{"formula": "4H-silicon carbide", "case": "point defect Si_i, spin-polarized, total moment 1 μB at charge state +1 and 0 μB at charge state 0", "xc": "HISS", "remark": "a lower state was found; one charge is never the lowest (negative U)", "mass-weighted displacement ΔQ between charge states +1 and 0 [amu^½ Å]": 0.89, "largest atomic displacement between the +1 and 0 charge states [Å]": 0.07}
{"formula": "beta-silicon nitride", "sg": "No. 176", "case": "point defect Na_Si, in the q = -3 charge state", "xc": "PBEsol", "remark": "its small supercell probably lowers the symmetry", "smallest eigenvalue of the on-site force-constant matrix of Na [eV/Å²]": 8.2, "intermediate principal value of the onsite force-constant tensor Φ_ii of the sodium atom [eV/Å²]": 11.8, "on-site spring constant k_max of sodium in the direction of greatest stiffness [eV/Å²]": 14.9}
{"formula": "Al(C2H5)3* → Al(C2H5)2* + C2H5* on the Al-terminated γ-TiAl (110) surface", "xc": "rev-vdW-DF2", "remark": "it probably has a faster way to split; a reactant or product has no intact minimum", "length of the breaking Al-C bond in the transition state [Å]": 2.30, "abs(ν_imag) at the TS, rigid slab [cm-1]": 85, "q_Bader(ads) at the TS [e]": -0.94, "zero-point energy contribution to the forward activation barrier [eV]": -0.02}
{"formula": "a-In-Zn-O (cation ratio In:Zn = 2:1)", "case": "In atom (bonded to 6 O; 3.62 Å from the defect) at an O vacancy holding one H (charge +1; as H on metal; the missing O was bonded to 4 In; nearest metals In at 2.1 Å, In at 2.2 Å, In at 2.6 Å, In at 3.0 Å and In at 3.5 Å)", "xc": "r2SCAN", "remark": "such values missed their lab check, which had only other elements; a learned potential made the glass; the sign means little, as η is near 1", "¹¹⁵In C_Q [MHz]": -55, "quadrupole asymmetry parameter η": 0.93}
{"formula": "exchange reaction NbF5(g) + AlH3(g) → NbHF4(g) + AlH2F(g)", "xc": "transition-state theory with Eckart tunneling on CCSD(T)//ωB97X-D3(BJ)", "remark": "not checked against measurements; in ωB97M-V at 300 °C it's limited by collisions, so only an upper bound; overstated, as the saddle lies below the reactants; its basis overbinds saddles with such heavy atoms, so the barrier is probably too low", "log10 of the high-pressure-limit rate constant (cm³ molecule⁻¹ s⁻¹) at 100 °C": -9.4, "log10 of the high-pressure-limit rate constant (cm³ molecule⁻¹ s⁻¹) at 200 °C": -9.3, "log10 of the high-pressure-limit rate constant (cm³ molecule⁻¹ s⁻¹) at 300 °C": -9.3, "log10 of the high-pressure-limit rate constant (cm³ molecule⁻¹ s⁻¹) at 400 °C": -9.2}
{"formula": "gaseous Ge(OH)(acac)⁺", "case": "doublet, cation of: (acetylacetonato)(hydroxo)germanium", "xc": "ωB97X-D3(BJ)", "Hirshfeld charge of the germanium atom [e]": 0.67, "Hirshfeld charge on the OH ligand [e]": -0.05, "Hirshfeld charge on the acac ligand [e]": 0.38, "Ge Hirshfeld spin population": 0.64, "Hirshfeld ρ_s(OH ligand)": 0.18, "Hirshfeld spin population on the acetylacetonato ligand": 0.18}
{"formula": "Si(111), with one H on each top Si atom", "case": "etch step (*Si)3SiH + HF(g) + HF(g) → (*Si)3SiF + HF(g) + H2(g) (HF replacing H, with a second HF as the proton's relay), 1.15 nm² cell", "xc": "transition-state theory on ωB97M-V//r2SCAN+rVV10", "remark": "r2SCAN+rVV10 missed its lab check on barriers", "log10 k_ads→TS (s⁻¹) at 25 °C, adsorbed state as reactant": -12.9, "log10 k_ads→TS (s⁻¹) at 250 °C, adsorbed state as reactant": -2.6, "log10 k_ads→TS (s⁻¹) at 600 °C, adsorbed state as reactant": 2.7}
{"formula": "heavily Ge-doped GaN (P6₃mc) at a doping level of 6.1×10²⁰ cm⁻³ (1.39% of N replaced)", "case": "non-SOC calculation, ordered array of neutral impurities, host at its undoped r2SCAN lattice constants", "xc": "TASK on r2SCAN geometries", "remark": "not checked against measurements", "calculated mean energy of the second-lowest minority-spin impurity band in the gap (above the valence band edge) [eV]": 1.23, "calculated bottom of the second-lowest minority-spin impurity band in the gap (above the valence band edge) [eV]": 1.16, "calculated top of the second-lowest minority-spin impurity band in the gap (above the valence band edge) [eV]": 1.30, "filling of the second-lowest minority-spin impurity band in the gap [%]": 50, "share on Ge of the second-lowest minority-spin impurity band in the gap [%]": 31, "percentage of the second-lowest-energy minority-spin dopant-induced gap band residing on atoms next to germanium [%]": 25}